## isolated Zn adatom on Rh(111) at an A step (square microfacet)
transition-state theory on RPBE with PBEsol's prefactor results
remark: the same calculation in r2SCAN+rVV10 missed its lab check on barriers; only a scale, as the barrier is under 3 kT
hop frequency per pathway on the terrace at 100 °C: 1.2e+11 s⁻¹
hop frequency per pathway on the terrace at 250 °C: 2.6e+11 s⁻¹
hop frequency per pathway on the terrace at 400 °C: 4.1e+11 s⁻¹

## the reaction Br2* → 2 Br* on Mo/Si-terminated tetragonal MoSi2(110)
harmonic transition-state theory on rev-vdW-DF2 results
remark: this method missed its lab check on barriers; no saddle, as the path falls straight to the products; a reactant or product has no intact minimum
log₁₀(k_−1/s⁻¹), reverse step, per site with θ = 1 for each reacting adsorbate, T = 300 °C: -9.8

## alpha-quartz SiO<sub>2</sub> (space group P3<sub>2</sub>21, no. 154), Cu–Ga complex (Cu<sub>i</sub>–Ga<sub>Si</sub>), charge -1, spin 1/2, about C1 symmetry, nucleus: Cu with 2 O at 1.96 to 2.29 Å and 1 Si at 2.34 Å, part of the defect and with the most spin
HSE results
remark: transition-metal guests' couplings missed their lab check; this charge is never the stable one
⁶³Cu principal hyperfine coupling constant (smallest in magnitude): 3076 MHz
intermediate-magnitude principal value of the ⁶³Cu hyperfine tensor: 3116 MHz
largest-magnitude principal ⁶³Cu HFCC: 3222 MHz
core spin-polarization contribution to A<sub>iso</sub>(⁶³Cu): 11.7 MHz

## fluorine-passivated wurtzite ZnO(10-10) with 11.9 fluorine atoms per nm², ligand transfer F* + TaCl5 → Cl* + TaFCl4, which hands Cl to a top Zn atom (originally bonded to 4 F and 1 O), 1.34 nm^2 surface supercell
ωB97M-V//r2SCAN+rVV10 results
remark: not checked against measurements; the surface is metastable, as it has a lower form
ΔE<sub>ads</sub> before reaction (negative if bound): -1.80 eV
energy of the separated products relative to the separated reactants: -0.85 eV
energy change from the separated reactants to the products as adsorbed, desorption not included: -2.12 eV
E<sub>des</sub> of the gaseous product: 1.27 eV

## wurtzite GaN (space group P6<sub>3</sub>mc, no. 186), Zn–Zn complex (Zn<sub>Ga</sub>–Zn<sub>Ga</sub>), charge 0, spin 1, about Cs symmetry, nucleus: N with 2 Ga at 1.93 Å and 2 Zn at 2.06 Å, with the most spin
r2SCAN on HSE06 geometries results
remark: probably depends on the cell's size
¹⁴N nuclear quadrupole coupling constant: 1.92 MHz
integrated spin magnetization in the atom's Voronoi volume: 0.465 electrons

## the gas-phase ligand exchange AlH(CH3)2 + Si(CH3)3(N(CH3)2) → AlH(N(CH3)2)(CH3) + Si(CH3)4
transition-state theory with Eckart tunneling on PW6B95-D3(BJ)//ωB97X-D3(BJ) results
remark: not checked against measurements
log10 k at 100 °C (high-pressure limit, k in cm³ molecule⁻¹ s⁻¹): -25.4
log10 k at 200 °C (high-pressure limit, k in cm³ molecule⁻¹ s⁻¹): -23.7
log10 k at 300 °C (high-pressure limit, k in cm³ molecule⁻¹ s⁻¹): -22.5
log10 k at 400 °C (high-pressure limit, k in cm³ molecule⁻¹ s⁻¹): -21.7

## process VF<sub>5</sub>(g) + e⁻ → VF<sub>4</sub>(g) + F⁺(g) + 2e⁻
CCSD(T)//ωB97X-D3(BJ) results
remark: not checked against measurements; some of this molecule's thresholds have a large triples correction; a structure keeps a stray imaginary mode
thermodynamic threshold energy at 0 K: 20.03 eV

## titanium boride (TiB<sub>2</sub>) (space group P6/mmm, no. 191), Cl bound to the Ti vacancy, Cl with 6 B and 2 Ti neighbors, including Ti vacancy formation, chemical potentials from gaseous Cl<sub>2</sub> for Cl and the pure element for Ti
r²SCAN results
remark: not checked against measurements
E<sub>sol</sub> (no ZPE): 10.46 eV
dissolution energy including zero-point vibrational energy: 10.50 eV